Calculated properties

- gaseous Si(OMe)3(OAc), name: (acetato)trimethoxysilane: G0W0@ωB97X-D3(BJ)//ωB97X-D3(BJ) binding energy of occupied level 7 (counted from the highest, with levels of like energy grouped) 13.4 eV, binding energy of occupied level 8 (counted from the highest, with levels of like energy grouped) 14.0 eV, binding energy of occupied level 9 (counted from the highest, with levels of like energy grouped) 14.7 eV, binding energy of occupied level 10 (counted from the highest, with levels of like energy grouped) 15.2 eV, binding energy of occupied level 11 (counted from the highest, with levels of like energy grouped) 15.6 eV, binding energy of occupied level 12 (counted from the highest, with levels of like energy grouped) 15.8 eV
- gaseous PtCl2(PMe3), name: dichloro(trimethylphosphine)platinum: G0W0@ωB97X-D3(BJ)//ωB97X-D3(BJ) (remark: not checked against measurements) binding energy of occupied level 7 (counted from the highest, with levels of like energy grouped) 11.0 eV, binding energy of occupied level 8 (counted from the highest, with levels of like energy grouped) 11.7 eV, binding energy of occupied level 9 (counted from the highest, with levels of like energy grouped) 12.1 eV, binding energy of occupied level 10 (counted from the highest, with levels of like energy grouped) 12.9 eV, binding energy of occupied level 11 (counted from the highest, with levels of like energy grouped) 13.3 eV, binding energy of occupied level 12 (counted from the highest, with levels of like energy grouped) 13.4 eV